First-principles data

With r2SCAN on r2SCAN+rVV10 geometries, we obtain for a C atom (in C2H8HfInO3; bonded to 3 H and In; one of 2 alike) of the adsorbed product of the step Hf-O-H* + InMe3 → Hf-O-InMe2* + CH4 (earlier: HfCl4 binds at O-H and loses Cl as HCl, then H2O replaces the grafted group's Cl with OH, releasing HCl (three times)) on α-cristobalite SiO2(101) with 4.9 single silanols per nm² (coverage 0.61 per nm²) (remark: the product may have lower forms) an initial-state Bader charge of C (no core hole) of -0.29 e, a Bader charge of C with the core hole (hole charge included) of -1.19 e, an extra electrons in the adsorbate's Bader volumes with the core hole relative to the ground state (overestimate of charge transfer) of 0.07 and a peak-to-peak variation of the initial-state carbon 1s shift among like atoms of 0.16 eV.